{"formula": "AuITe2", "sg": "Pmma, #51", "xc": "r2SCAN+rVV10", "spin polarization of the current (negative for minority spin) [%]": 0.00, "root mean square Fermi velocity [10⁵ m/s]": 3.74, "min. plasma freq. over all directions [eV]": 0.58, "ρλ product [10⁻¹⁶ Ω m²]": 228.7, "resistivity × electron MFP, best axis [10⁻¹⁶ Ω m²]": 137.7, "ρλ figure of merit along the least favorable axis [10⁻¹⁶ Ω m²]": 519.9}
{"formula": "NaS8Sn4", "sg": "C2/m, #12", "xc": "r2SCAN+rVV10", "spin polarization of the current (negative for minority spin) [%]": 0.00, "root mean square Fermi velocity [10⁵ m/s]": 4.90, "min. plasma freq. over all directions [eV]": 0.37, "ρλ product [10⁻¹⁶ Ω m²]": 40.3, "resistivity × electron MFP, best axis [10⁻¹⁶ Ω m²]": 27.1, "ωp,a [eV]": 2.99}
{"formula": "Ga3Ru4Ta", "sg": "I4/mmm, #139", "xc": "r2SCAN", "spin polarization of the current (negative for minority spin) [%]": 0.00, "min. plasma freq. over all directions [eV]": 4.33, "ħω_p (largest principal component) [eV]": 4.98, "ρλ product [10⁻¹⁶ Ω m²]": 12.2, "resistivity × electron MFP, best axis [10⁻¹⁶ Ω m²]": 11.9, "ρλ figure of merit along the least favorable axis [10⁻¹⁶ Ω m²]": 12.9}
{"formula": "Ga3Rh4Ta", "sg": "I4/mmm, #139", "xc": "r2SCAN", "spin polarization of the current (negative for minority spin) [%]": 0.00, "min. plasma freq. over all directions [eV]": 1.61, "ħω_p (largest principal component) [eV]": 4.97, "ρλ product [10⁻¹⁶ Ω m²]": 11.6, "resistivity × electron MFP, best axis [10⁻¹⁶ Ω m²]": 8.1, "ρλ figure of merit along the least favorable axis [10⁻¹⁶ Ω m²]": 72.9}
{"formula": "CuInMg4", "sg": "C2/c, #15", "xc": "r2SCAN", "spin polarization of the current (negative for minority spin) [%]": 0.00, "min. plasma freq. over all directions [eV]": 4.96, "ħω_p (largest principal component) [eV]": 5.83, "ρλ product [10⁻¹⁶ Ω m²]": 15.2, "resistivity × electron MFP, best axis [10⁻¹⁶ Ω m²]": 13.7, "ρλ figure of merit along the least favorable axis [10⁻¹⁶ Ω m²]": 17.6}
{"formula": "Y3InN", "sg": "Pm-3m", "xc": "r2SCAN", "spin polarization of the current (negative for minority spin) [%]": 0.00, "min. plasma freq. over all directions [eV]": 3.13, "ħω_p (largest principal component) [eV]": 3.13, "ρλ product [10⁻¹⁶ Ω m²]": 23.1, "resistivity × electron MFP, best axis [10⁻¹⁶ Ω m²]": 23.1, "ρλ figure of merit along the least favorable axis [10⁻¹⁶ Ω m²]": 23.1}
{"formula": "AuTa2", "sg": "P42/mnm, #136", "xc": "r2SCAN", "spin polarization of the current (negative for minority spin) [%]": 0.00, "min. plasma freq. over all directions [eV]": 1.83, "ħω_p (largest principal component) [eV]": 3.61, "ρλ product [10⁻¹⁶ Ω m²]": 20.5, "resistivity × electron MFP, best axis [10⁻¹⁶ Ω m²]": 11.9, "ρλ figure of merit along the least favorable axis [10⁻¹⁶ Ω m²]": 32.1}
{"formula": "CHf3S3", "sg": "P21/m, #11", "xc": "r2SCAN+rVV10", "spin polarization of the current (negative for minority spin) [%]": 0.00, "root mean square Fermi velocity [10⁵ m/s]": 4.61, "min. plasma freq. over all directions [eV]": 1.18, "ρλ product [10⁻¹⁶ Ω m²]": 41.9, "resistivity × electron MFP, best axis [10⁻¹⁶ Ω m²]": 18.1, "ρλ figure of merit along the least favorable axis [10⁻¹⁶ Ω m²]": 160.6}
{"formula": "HfScSn", "sg": "P4/nmm, #129", "xc": "r2SCAN", "spin polarization of the current (negative for minority spin) [%]": 0.00, "min. plasma freq. over all directions [eV]": 1.62, "ħω_p (largest principal component) [eV]": 3.26, "ρλ product [10⁻¹⁶ Ω m²]": 24.2, "resistivity × electron MFP, best axis [10⁻¹⁶ Ω m²]": 18.3, "ρλ figure of merit along the least favorable axis [10⁻¹⁶ Ω m²]": 68.2}
{"formula": "TiTaOs2", "sg": "Fm-3m", "xc": "r2SCAN", "spin polarization of the current (negative for minority spin) [%]": 0.00, "min. plasma freq. over all directions [eV]": 4.59, "ħω_p (largest principal component) [eV]": 4.59, "ρλ product [10⁻¹⁶ Ω m²]": 11.0, "resistivity × electron MFP, best axis [10⁻¹⁶ Ω m²]": 11.0, "ρλ figure of merit along the least favorable axis [10⁻¹⁶ Ω m²]": 11.0}
{"formula": "PTe2Zr2", "sg": "R-3m, #166", "xc": "r2SCAN", "spin polarization of the current (negative for minority spin) [%]": 0.00, "min. plasma freq. over all directions [eV]": 2.14, "ħω_p (largest principal component) [eV]": 4.26, "ρλ product [10⁻¹⁶ Ω m²]": 22.6, "resistivity × electron MFP, best axis [10⁻¹⁶ Ω m²]": 16.9, "ρλ figure of merit along the least favorable axis [10⁻¹⁶ Ω m²]": 68.6}
{"formula": "NiZnSn", "sg": "F-43m", "xc": "r2SCAN+rVV10", "spin polarization of the current (negative for minority spin) [%]": 0.00, "root mean square Fermi velocity [10⁵ m/s]": 10.13, "min. plasma freq. over all directions [eV]": 8.10, "ρλ product [10⁻¹⁶ Ω m²]": 7.6, "resistivity × electron MFP, best axis [10⁻¹⁶ Ω m²]": 7.6, "ρλ figure of merit along the least favorable axis [10⁻¹⁶ Ω m²]": 7.6}
{"formula": "CaGe3Sr4", "sg": "I4/mcm, #140", "xc": "r2SCAN", "spin polarization of the current (negative for minority spin) [%]": 0.00, "min. plasma freq. over all directions [eV]": 0.46, "ħω_p (largest principal component) [eV]": 0.46, "ρλ product [10⁻¹⁶ Ω m²]": 702.9, "resistivity × electron MFP, best axis [10⁻¹⁶ Ω m²]": 680.0, "ρλ figure of merit along the least favorable axis [10⁻¹⁶ Ω m²]": 715.0}
{"formula": "HfNTi", "sg": "Cmmm, #65", "xc": "r2SCAN", "spin polarization of the current (negative for minority spin) [%]": 0.00, "min. plasma freq. over all directions [eV]": 2.86, "ħω_p (largest principal component) [eV]": 5.05, "ρλ product [10⁻¹⁶ Ω m²]": 15.1, "resistivity × electron MFP, best axis [10⁻¹⁶ Ω m²]": 8.3, "ρλ figure of merit along the least favorable axis [10⁻¹⁶ Ω m²]": 26.5}
{"formula": "A15 BiNb3", "xc": "r2SCAN", "spin polarization of the current (negative for minority spin) [%]": 0.00, "min. plasma freq. over all directions [eV]": 2.13, "ħω_p (largest principal component) [eV]": 2.13, "ρλ product [10⁻¹⁶ Ω m²]": 36.5, "resistivity × electron MFP, best axis [10⁻¹⁶ Ω m²]": 36.5, "ρλ figure of merit along the least favorable axis [10⁻¹⁶ Ω m²]": 36.5}
{"formula": "Hf4NiP", "sg": "P4/mcc, #124", "xc": "r2SCAN", "spin polarization of the current (negative for minority spin) [%]": 0.00, "min. plasma freq. over all directions [eV]": 2.58, "ħω_p (largest principal component) [eV]": 3.57, "ρλ product [10⁻¹⁶ Ω m²]": 18.1, "resistivity × electron MFP, best axis [10⁻¹⁶ Ω m²]": 13.3, "ρλ figure of merit along the least favorable axis [10⁻¹⁶ Ω m²]": 22.0}
{"formula": "Ba3InNa", "sg": "Cmcm, #63", "xc": "r2SCAN+rVV10", "spin polarization of the current (negative for minority spin) [%]": 0.00, "root mean square Fermi velocity [10⁵ m/s]": 2.16, "min. plasma freq. over all directions [eV]": 0.60, "ρλ product [10⁻¹⁶ Ω m²]": 63.5, "resistivity × electron MFP, best axis [10⁻¹⁶ Ω m²]": 45.4, "ρλ figure of merit along the least favorable axis [10⁻¹⁶ Ω m²]": 251.4}
{"formula": "AlAu3Cu4", "sg": "P4/mmm, #123", "xc": "r2SCAN", "spin polarization of the current (negative for minority spin) [%]": 0.00, "min. plasma freq. over all directions [eV]": 7.18, "ħω_p (largest principal component) [eV]": 8.03, "ρλ product [10⁻¹⁶ Ω m²]": 8.7, "resistivity × electron MFP, best axis [10⁻¹⁶ Ω m²]": 8.2, "ρλ figure of merit along the least favorable axis [10⁻¹⁶ Ω m²]": 10.0}
{"formula": "In5MgS8", "sg": "R-3m, #166", "xc": "r2SCAN", "spin polarization of the current (negative for minority spin) [%]": 0.00, "min. plasma freq. over all directions [eV]": 2.75, "ħω_p (largest principal component) [eV]": 3.14, "ρλ product [10⁻¹⁶ Ω m²]": 37.7, "resistivity × electron MFP, best axis [10⁻¹⁶ Ω m²]": 32.7, "ρλ figure of merit along the least favorable axis [10⁻¹⁶ Ω m²]": 40.8}
{"formula": "Al3Au3Sr", "sg": "Pmmn, #59", "xc": "r2SCAN", "spin polarization of the current (negative for minority spin) [%]": 0.00, "min. plasma freq. over all directions [eV]": 3.40, "ħω_p (largest principal component) [eV]": 5.83, "ρλ product [10⁻¹⁶ Ω m²]": 17.7, "resistivity × electron MFP, best axis [10⁻¹⁶ Ω m²]": 11.9, "ρλ figure of merit along the least favorable axis [10⁻¹⁶ Ω m²]": 31.6}
{"formula": "A15 AuZr3", "xc": "r2SCAN", "spin polarization of the current (negative for minority spin) [%]": 0.00, "min. plasma freq. over all directions [eV]": 3.67, "ħω_p (largest principal component) [eV]": 3.67, "ρλ product [10⁻¹⁶ Ω m²]": 14.0, "resistivity × electron MFP, best axis [10⁻¹⁶ Ω m²]": 14.0, "ρλ figure of merit along the least favorable axis [10⁻¹⁶ Ω m²]": 14.0}
{"formula": "LaTe6Th", "sg": "Amm2, #38", "xc": "r2SCAN", "spin polarization of the current (negative for minority spin) [%]": 0.00, "min. plasma freq. over all directions [eV]": 0.17, "ħω_p (largest principal component) [eV]": 6.71, "ρλ product [10⁻¹⁶ Ω m²]": 22.0, "resistivity × electron MFP, best axis [10⁻¹⁶ Ω m²]": 14.6, "root mean square Fermi velocity [10⁵ m/s]": 13.34}
{"formula": "Ni3RuSi4", "sg": "Pm, #6", "xc": "r2SCAN", "spin polarization of the current (negative for minority spin) [%]": 0.00, "min. plasma freq. over all directions [eV]": 2.14, "ħω_p (largest principal component) [eV]": 4.72, "ρλ product [10⁻¹⁶ Ω m²]": 22.2, "resistivity × electron MFP, best axis [10⁻¹⁶ Ω m²]": 12.3, "ρλ figure of merit along the least favorable axis [10⁻¹⁶ Ω m²]": 52.7}
{"formula": "L12 InMg3", "sg": "Pm-3m, #221", "xc": "r2SCAN", "spin polarization of the current (negative for minority spin) [%]": 0.00, "min. plasma freq. over all directions [eV]": 7.79, "ħω_p (largest principal component) [eV]": 7.79, "ρλ product [10⁻¹⁶ Ω m²]": 9.7, "resistivity × electron MFP, best axis [10⁻¹⁶ Ω m²]": 9.7, "ρλ figure of merit along the least favorable axis [10⁻¹⁶ Ω m²]": 9.7}
{"formula": "Ta5N6", "sg": "P63/mcm", "xc": "r2SCAN", "spin polarization of the current (negative for minority spin) [%]": 0.00, "min. plasma freq. over all directions [eV]": 2.78, "ħω_p (largest principal component) [eV]": 3.57, "ρλ product [10⁻¹⁶ Ω m²]": 18.0, "resistivity × electron MFP, best axis [10⁻¹⁶ Ω m²]": 13.6, "ρλ figure of merit along the least favorable axis [10⁻¹⁶ Ω m²]": 21.6}
{"formula": "Ru3Si", "sg": "P4/mmm, #123", "xc": "r2SCAN", "spin polarization of the current (negative for minority spin) [%]": 0.00, "min. plasma freq. over all directions [eV]": 4.93, "ħω_p (largest principal component) [eV]": 6.28, "ρλ product [10⁻¹⁶ Ω m²]": 8.3, "resistivity × electron MFP, best axis [10⁻¹⁶ Ω m²]": 7.4, "ρλ figure of merit along the least favorable axis [10⁻¹⁶ Ω m²]": 11.4}
{"formula": "AlPdSc2", "sg": "P4/mmm, #123", "xc": "r2SCAN", "spin polarization of the current (negative for minority spin) [%]": 0.00, "min. plasma freq. over all directions [eV]": 3.64, "ħω_p (largest principal component) [eV]": 4.28, "ρλ product [10⁻¹⁶ Ω m²]": 16.6, "resistivity × electron MFP, best axis [10⁻¹⁶ Ω m²]": 15.0, "ρλ figure of merit along the least favorable axis [10⁻¹⁶ Ω m²]": 21.3}
{"formula": "GaSe8Zr4", "sg": "F-43m, #216", "xc": "r2SCAN+rVV10", "spin polarization of the current (negative for minority spin) [%]": 0.00, "root mean square Fermi velocity [10⁵ m/s]": 2.80, "min. plasma freq. over all directions [eV]": 1.79, "ρλ product [10⁻¹⁶ Ω m²]": 45.7, "resistivity × electron MFP, best axis [10⁻¹⁶ Ω m²]": 45.7, "ρλ figure of merit along the least favorable axis [10⁻¹⁶ Ω m²]": 45.7}
{"formula": "Pd4Se", "sg": "P-421c, #114", "xc": "r2SCAN", "spin polarization of the current (negative for minority spin) [%]": 0.00, "min. plasma freq. over all directions [eV]": 2.29, "ħω_p (largest principal component) [eV]": 2.75, "ρλ product [10⁻¹⁶ Ω m²]": 23.5, "resistivity × electron MFP, best axis [10⁻¹⁶ Ω m²]": 20.6, "ρλ figure of merit along the least favorable axis [10⁻¹⁶ Ω m²]": 32.7}
{"formula": "Ba2Bi2CsO7", "sg": "I4mm, #107", "xc": "r2SCAN", "spin polarization of the current (negative for minority spin) [%]": 0.00, "min. plasma freq. over all directions [eV]": 0.04, "ħω_p (largest principal component) [eV]": 2.94, "ρλ product [10⁻¹⁶ Ω m²]": 64.8, "resistivity × electron MFP, best axis [10⁻¹⁶ Ω m²]": 43.2, "root mean square Fermi velocity [10⁵ m/s]": 5.80}
{"formula": "InSe4Ta2", "sg": "Imm2, #44", "xc": "r2SCAN+rVV10", "spin polarization of the current (negative for minority spin) [%]": 0.00, "root mean square Fermi velocity [10⁵ m/s]": 3.42, "min. plasma freq. over all directions [eV]": 0.46, "ρλ product [10⁻¹⁶ Ω m²]": 37.2, "resistivity × electron MFP, best axis [10⁻¹⁶ Ω m²]": 22.0, "ρλ figure of merit along the least favorable axis [10⁻¹⁶ Ω m²]": 699.4}
{"formula": "HfSe2Tl", "sg": "R-3m, #166", "xc": "r2SCAN+rVV10", "spin polarization of the current (negative for minority spin) [%]": 0.00, "root mean square Fermi velocity [10⁵ m/s]": 5.57, "min. plasma freq. over all directions [eV]": 1.20, "ρλ product [10⁻¹⁶ Ω m²]": 17.8, "resistivity × electron MFP, best axis [10⁻¹⁶ Ω m²]": 12.3, "ρλ figure of merit along the least favorable axis [10⁻¹⁶ Ω m²]": 182.1}